Calculations on ordered CuAl0.5In0.5F4 [Immm, #71] with DFT-PBE yield a mean distance from Al to its 6 nearest neighbours of 1.851 Å.
Calculations on a (001) film of CaSi (about 10 Å thick) with DFT-PBE yield a work function of 3.40 eV.
With r²SCAN+D3(BJ), we obtain for a sheet of CdPSe3 [R-3] (1 layer) (remark: doubtful) an electron affinity of 4.00 eV.
With r²SCAN+rVV10, we obtain for PtNiSi (11-20) [P3m1, #156] (d_slab = 3.9 Å) a work function of 5.09 eV.